DFT results

MgGeAs$_{2}$(101) [I$\bar{4}$2d]/AgInS$_{2}$(101) [I$\bar{4}$2d] heterojunction, lattice match 2 by HSE06 (remark: this method missed its lab check) → valence-band edge of MgGeAs$_{2}$ above that of AgInS$_{2}$ 0.64 eV, conduction-band edge of MgGeAs$_{2}$ above that of AgInS$_{2}$ 0.71 eV
ZnO(10$\bar{1}$0) [P6$_{3}$mc]/Ca$_{2}$Sn(100) [Pnma] heterojunction by r2SCAN+rVV10 with HSE06 band edges → valence-band edge of ZnO above that of Ca$_{2}$Sn -3.08 eV, conduction-band edge of ZnO above that of Ca$_{2}$Sn -0.93 eV
InP(111)B [F$\bar{4}$3m]/WS$_{2}$(0001) [P6$_{3}$/mmc] heterojunction by r2SCAN+rVV10 with HSE06 band edges → valence-band edge of InP above that of WS$_{2}$ 0.62 eV, conduction-band edge of InP above that of WS$_{2}$ 0.50 eV
Y$_{2}$MoO$_{6}$(100) [C2/c]/AlP(100) [F$\bar{4}$3m] heterojunction by r2SCAN+rVV10 with HSE06 band edges → valence-band edge of Y$_{2}$MoO$_{6}$ above that of AlP -1.58 eV, conduction-band edge of Y$_{2}$MoO$_{6}$ above that of AlP -0.51 eV
SrCN$_{2}$(01$\bar{1}$2) [R$\bar{3}$m]/RbLuO$_{2}$(10$\bar{1}$1) [R$\bar{3}$m] heterojunction by r2SCAN+rVV10 with HSE06 band edges → valence-band edge of SrCN$_{2}$ above that of RbLuO$_{2}$ 1.11 eV, conduction-band edge of SrCN$_{2}$ above that of RbLuO$_{2}$ 0.35 eV
GeAsSe(001) [Pnna]/Si$_{2}$N$_{2}$O(110) [Cmc2$_{1}$] heterojunction by r2SCAN+rVV10 with HSE06 band edges → valence-band edge of GeAsSe above that of Si$_{2}$N$_{2}$O 0.32 eV, conduction-band edge of GeAsSe above that of Si$_{2}$N$_{2}$O -4.06 eV
P63/mmc WS2(0001) on P-3m1 La2O2S(0001) by r2SCAN+rVV10 with HSE06 band edges → valence-band edge of WS$_{2}$ above that of La$_{2}$O$_{2}$S 0.52 eV, conduction-band edge of WS$_{2}$ above that of La$_{2}$O$_{2}$S -2.06 eV
ZnIn$_{2}$Se$_{4}$(001) [I$\bar{4}$]/SrTiN$_{2}$(001) [P4/nmm] heterojunction by r2SCAN+rVV10 with HSE06 band edges → valence-band edge of ZnIn$_{2}$Se$_{4}$ above that of SrTiN$_{2}$ -0.75 eV, conduction-band edge of ZnIn$_{2}$Se$_{4}$ above that of SrTiN$_{2}$ -0.85 eV
I4/mmm Ca4As2O(001) on R-3 BaSnF6(10-10) by r2SCAN+rVV10 with HSE06 band edges → valence-band edge of Ca$_{4}$As$_{2}$O above that of BaSnF$_{6}$ 7.49 eV, conduction-band edge of Ca$_{4}$As$_{2}$O above that of BaSnF$_{6}$ 1.59 eV
P63mc AlN(10-10) on P-3c1 Mg4Ta2O9(0001) by r2SCAN+rVV10 with HSE06 band edges → valence-band edge of AlN above that of Mg$_{4}$Ta$_{2}$O$_{9}$ 1.95 eV, conduction-band edge of AlN above that of Mg$_{4}$Ta$_{2}$O$_{9}$ 1.71 eV
CdSe(100) [F$\bar{4}$3m]/CuI(100) [F$\bar{4}$3m] heterojunction, lattice match 2 by r2SCAN+rVV10 with dielectric-dependent hybrid r2SCAN band edges (remark: not checked against measurements) → valence-band edge of CdSe above that of CuI -1.12 eV, conduction-band edge of CdSe above that of CuI -2.30 eV
Cu$_{2}$SiS$_{3}$(010) [Cc]/ZrO$_{2}$(100) [P4$_{2}$/nmc] heterojunction by r2SCAN+rVV10 with HSE06 band edges → valence-band edge of Cu$_{2}$SiS$_{3}$ above that of ZrO$_{2}$ 3.56 eV, conduction-band edge of Cu$_{2}$SiS$_{3}$ above that of ZrO$_{2}$ 0.37 eV